First-principles data

1. tetragonal Cu1 In2 Mn1 Te4 in No. 121: r²SCAN+rVV10 (remark: metallic, and in good metals electrons carry most of the heat) bulk over shear modulus 4.47, longitudinal sound speed 3.02 km/s, transverse sound speed 1.25 km/s, mean sound speed 1.42 km/s, Debye temperature 133 K, minimum lattice thermal conductivity 0.31 W/(m K)
2. Cs2Ba2TeO6 in C2/m: r²SCAN distance to the next valence band 0.10 eV
3. AgMnO4 in P21/c: r²SCAN hole mass (at 4° from a) 0.89 m_e, hole mass (along b) 2.7 m_e, hole mass (at 4° from the normal to the ab plane) 8.0 m_e
4. monoclinic Cu1 P1 Se4 in No. 15: r²SCAN+rVV10 electron mass (at 3° from a) 0.50 m_e, electron mass (along b) 0.94 m_e, electron mass (at 3° from the normal to the ab plane) 2.4 m_e